DFT results

crystal	system	method	remark	shortest bond from adsorbate Cu to surface Cu [Å]	shortest bond from adsorbate Cu to surface Al [Å]	shortest bond from adsorbate N to surface Al [Å]	longest C-C bond length within the adsorbate [Å]	Cu-N bond length within the adsorbate [Å]	longest C-N bond length within the adsorbate [Å]
Cu(iPr-amd) adsorbed on Al-terminated θ-CuAl2(001) precovered with 3.8 CH3 per nm²	1.83 nm² cell, iPr-amd: N,N'-diisopropylacetamidinate	rev-vdW-DF2	the surface itself rearranges; the layer rearranges into a lower form than its reference; the search may have missed a lower arrangement of the layer	2.33	2.54	1.96	1.53	1.90	1.49